First-principles data

diamond cubic Si [Fd-3m], In on Si's site next to interstitial Fe, net spin 4 μB at charge +1 and 3 μB at charge 0 / HISS / configuration coordinate displacement ΔQ for the +1/0 transition: 1.26 amu^½ Å / largest atomic displacement between the +1 and 0 charge states: 0.07 angstrom
monoclinic hafnia [P2₁/c], pair made of hafnium-site tantalum and hafnium-site tin, N↑ − N↓ equivalent to 0 μB at q = -1 and 1 μB at q = -2, higher-lying local minimum at q = -1 / HSE06 / configuration coordinate displacement ΔQ for the -1/-2 transition: 1.71 amu^½ Å / largest atomic displacement between the -1 and -2 charge states: 0.11 angstrom
zinc-blende gallium(III) arsenide, pair made of an arsenic vacancy and arsenic-site oxygen, N↑ − N↓ equivalent to 1 μB at q = -1 and 0 μB at q = -2, higher-lying local minimum at q = -1 / DD-r2SCAN (remark: one charge is never the lowest (negative U); the same atoms are lower as another defect) / configuration coordinate displacement ΔQ for the -1/-2 transition: 8.53 amu^½ Å / largest atomic displacement between the -1 and -2 charge states: 0.75 angstrom
β-gallium(III) oxide [C2/m], oxygen-site phosphorus, O site, CN = 3 (Ga), d_avg = 1.87 Å, M = 1 μB (q = +2), 0 μB (q = +1), metastable at q = +2 / HSE06 (remark: one charge is never the lowest (negative U)) / configuration coordinate displacement ΔQ for the +2/+1 transition: 2.47 amu^½ Å / largest atomic displacement between the +2 and +1 charge states: 0.17 angstrom
cubic magnesia [Fm3̄m], magnesium-site palladium, total spin moment of 1 μB in the -1 charge state and 0 μB in the -2 charge state / HSE06 / configuration coordinate displacement ΔQ for the -1/-2 transition: 2.99 amu^½ Å / largest atomic displacement between the -1 and -2 charge states: 0.24 angstrom
tetragonal zirconium orthosilicate [I4₁/amd], silicon-site phosphorus, total spin moment of 0 μB in the +1 charge state and 1 μB in the 0 charge state / DD-r2SCAN (remark: one charge is never the lowest (negative U)) / configuration coordinate displacement ΔQ for the +1/0 transition: 1.35 amu^½ Å / largest atomic displacement between the +1 and 0 charge states: 0.09 angstrom
β-silicon nitride, pair made of a hydrogen interstitial and silicon-site aluminum, total spin moment of 1 μB in the -1 charge state and 0 μB in the -2 charge state / r2SCAN (remark: one charge is never the lowest (negative U); it has rearranged away from the named sites; the pair isn't bound at some charges) / configuration coordinate displacement ΔQ for the -1/-2 transition: 2.96 amu^½ Å / largest atomic displacement between the -1 and -2 charge states: 0.81 angstrom
wurtzite aluminum nitride [P6₃mc], aluminum-site chromium, total spin moment of 3 μB in the 0 charge state and 4 μB in the -1 charge state / HSE06 / configuration coordinate displacement ΔQ for the 0/-1 transition: 1.03 amu^½ Å / largest atomic displacement between the 0 and -1 charge states: 0.13 angstrom
α-Al2O3 [R-3c], Ge on Al's site, net spin 1 μB at charge 0 and 0 μB at charge -1 / HSE06 (remark: one charge is never the lowest (negative U)) / configuration coordinate displacement ΔQ for the 0/-1 transition: 2.10 amu^½ Å / largest atomic displacement between the 0 and -1 charge states: 0.17 angstrom
HZO [Pc], hafnium-site tantalum, total spin moment of 0 μB in the +1 charge state and 1 μB in the 0 charge state / HISS / configuration coordinate displacement ΔQ for the +1/0 transition: 1.55 amu^½ Å / largest atomic displacement between the +1 and 0 charge states: 0.12 angstrom
4H-silicon carbide, pair made of a carbon vacancy and carbon-site oxygen, C(h) and C(k) sites, total magnetization 0 μ_B (q = +2) and 1 μ_B (q = +1) / HSE06 / configuration coordinate displacement ΔQ for the +2/+1 transition: 1.58 amu^½ Å / largest atomic displacement between the +2 and +1 charge states: 0.20 angstrom
H at an interstitial site near the interface of nitrided SiO₂ on 4H-SiC(112̄0), 3.7 Å into 4H-SiC from interface 1, bonded to 1 C + 1 Si at charge +1 and to 3 Si at charge -1 / HSE06 (remark: one site in one model; this method missed its lab check; includes rebonding) / configuration coordinate displacement ΔQ for the +1/-1 transition: 2.6 amu^½ Å
wurtzite gallium(III) nitride [P6₃mc], pair made of gallium-site lithium and gallium-site boron, total spin moment of 1 μB in the -1 charge state and 0 μB in the -2 charge state / HSE06 / configuration coordinate displacement ΔQ for the -1/-2 transition: 1.71 amu^½ Å / largest atomic displacement between the -1 and -2 charge states: 0.25 angstrom
rutile SnO2 [P42/mnm], C on O's site, net spin 1 μB at charge +3 and 0 μB at charge +2 / r2SCAN (remark: it has rearranged away from the named sites; the same atoms are lower as another defect) / configuration coordinate displacement ΔQ for the +3/+2 transition: 10.18 amu^½ Å / largest atomic displacement between the +3 and +2 charge states: 0.73 angstrom
substitutional S on the O site near the interface of amorphous HfO₂ on monolayer MoS₂, 3-coordinated site (all Hf) in amorphous HfO₂, 0.9 Å away from interface 2 / HSE06+D3(BJ) (remark: one site in one model; one charge is only metastable; includes a wider rearrangement of the stack; not converged with the cell's size; an unsure charge correction; this method missed its lab check; includes rebonding) / configuration coordinate displacement ΔQ for the +6/+4 transition: 23.4 amu^½ Å
cubic carbon [Fd3̄m], selenium on a lattice site, total spin moment of 1 μB in the +1 charge state and 0 μB in the 0 charge state / HSE06 / configuration coordinate displacement ΔQ for the +1/0 transition: 1.15 amu^½ Å / largest atomic displacement between the +1 and 0 charge states: 0.11 angstrom
rutile GeO2 [P42/mnm], vacancy of Ge, net spin 1 μB at charge -3 and 0 μB at charge -4 / HSE06 / configuration coordinate displacement ΔQ for the -3/-4 transition: 2.33 amu^½ Å / largest atomic displacement between the -3 and -4 charge states: 0.17 angstrom
Zn_Si point defect close to the interface of amorphous SiO₂ on amorphous InGaZnO₄, 4-coordinated site (all O) in amorphous SiO₂, 1.0 Å away from interface 1 / HSE06 (remark: one site in one model; includes a wider rearrangement of the stack; involves a charge at which the stack's own anions bond to each other; not converged with the cell's size; this method missed its lab check; includes rebonding) / configuration coordinate displacement ΔQ for the +1/-2 transition: 21.3 amu^½ Å
sinoite (disilicon dinitride oxide), silicon-site copper, total spin moment of 3 μB in the 0 charge state and 2 μB in the -1 charge state / DD-r2SCAN / configuration coordinate displacement ΔQ for the 0/-1 transition: 1.74 amu^½ Å / largest atomic displacement between the 0 and -1 charge states: 0.14 angstrom
interstitial oxygen near the interface between amorphous Al₂O₃ and the underlying amorphous SiO₂, host a-Al₂O₃, depth from interface 2: 5.5 Å, bonded neighbors: 1 O at q = +2, 2 Al at q = -2 / HSE06 (remark: one site in one model; includes a wider rearrangement of the stack; the defect moves or rebonds away from this site; not converged with the cell's size; its depth differs with its charge; this method missed its lab check; includes rebonding) / configuration coordinate displacement ΔQ for the 0/-2 transition: 33.4 amu^½ Å
alpha-quartz SiO2 [P3221], Tc on Si's site, net spin 2 μB at charge +1 and 1 μB at charge 0 / HISS (remark: the spin is unsure) / configuration coordinate displacement ΔQ for the +1/0 transition: 2.64 amu^½ Å / largest atomic displacement between the +1 and 0 charge states: 0.30 angstrom
InGaZnO4 [P2/m], Si on Ga's site next to a vacancy of Ga, with its cations ordered, net spin 1 μB at charge +1 and 0 μB at charge 0 / HSE06 (remark: one charge is never the lowest (negative U)) / configuration coordinate displacement ΔQ for the +1/0 transition: 4.07 amu^½ Å / largest atomic displacement between the +1 and 0 charge states: 0.33 angstrom
alpha-germanium, pair made of bismuth on a lattice site and arsenic on a lattice site, total spin moment of 0 μB in the +2 charge state and 1 μB in the +1 charge state / r2SCAN (remark: one charge is never the lowest (negative U); the pair isn't bound at some charges) / configuration coordinate displacement ΔQ for the +2/+1 transition: 1.54 amu^½ Å / largest atomic displacement between the +2 and +1 charge states: 0.10 angstrom
near-interface V_O in a Hf₀.₅Zr₀.₅O₂/SiO₂/Si(001) heterostructure, 0.9 Å into a-SiO₂ from interface 2 (first SiO₂-Hf₀.₅Zr₀.₅O₂ interface), site bonded to 1 Si and 1 Zr / HSE06 (remark: one site in one model; one charge is only metastable; includes a wider rearrangement of the stack; this method missed its lab check; includes rebonding) / configuration coordinate displacement ΔQ for the +2/0 transition: 22.3 amu^½ Å
zincite (zinc(II) oxide), zinc-site iron, total spin moment of 5 μB in the +1 charge state and 4 μB in the 0 charge state / HSE06 / configuration coordinate displacement ΔQ for the +1/0 transition: 1.40 amu^½ Å / largest atomic displacement between the +1 and 0 charge states: 0.12 angstrom
interstitial hydrogen near the interface between amorphous Y₂O₃ and the underlying amorphous SiO₂, host a-SiO₂, depth from interface 1: 3.9 Å, bonded neighbors: 1 O at q = +1, 1 Si at q = -1 / HSE06 (remark: one site in one model; its depth differs with its charge; this method missed its lab check; includes rebonding) / configuration coordinate displacement ΔQ for the +1/-1 transition: 11.3 amu^½ Å
rutile TiO2 [P42/mnm], Ga on Ti's site, net spin 1 μB at charge 0 and 0 μB at charge -1 / HSE06 (remark: depends on the cell's size) / configuration coordinate displacement ΔQ for the 0/-1 transition: 3.84 amu^½ Å / largest atomic displacement between the 0 and -1 charge states: 0.28 angstrom
hexagonal La2O3 [P-3m1], C on La's site, net spin 0 μB at charge +1 and 1 μB at charge 0 / HSE06 (remark: one charge is never the lowest (negative U)) / configuration coordinate displacement ΔQ for the +1/0 transition: 3.48 amu^½ Å / largest atomic displacement between the +1 and 0 charge states: 0.19 angstrom
N_O near the Al₂O₃/Al₀.₂₅Ga₀.₇₅N(0001) interface, Al₂O₃/Al₀.₂₅Ga₀.₇₅N interface #1 (Ga-polar, (0001)), 4.7 Å on the amorphous Al₂O₃ side, bonded to 3 Al / HSE06 (remark: one site in one model; includes a wider rearrangement of the stack; this method missed its lab check; includes rebonding) / configuration coordinate displacement ΔQ for the +2/0 transition: 11.8 amu^½ Å
substitutional Si on the C site near the Al₂O₃/4H-SiC(0001) interface, 0.5 Å into 4H-SiC from interface 2, the C face (0001̄) against Al₂O₃, site bonded to 1 O + 3 Si / HSE06 (remark: one site in one model; involves a charge that breaks a bond of the interface's own; this method missed its lab check; includes rebonding) / configuration coordinate displacement ΔQ for the 0/-2 transition: 12.7 amu^½ Å
fluorite calcium fluoride, fluorine-site oxygen, total spin moment of 0 μB in the +1 charge state and 1 μB in the 0 charge state / DD-r2SCAN / configuration coordinate displacement ΔQ for the +1/0 transition: 5.82 amu^½ Å / largest atomic displacement between the +1 and 0 charge states: 1.01 angstrom
zinc-blende InP [F-43m], Ta on In's site, net spin 0 μB at charge +2 and 1 μB at charge +1 / r2SCAN / configuration coordinate displacement ΔQ for the +2/+1 transition: 1.45 amu^½ Å / largest atomic displacement between the +2 and +1 charge states: 0.04 angstrom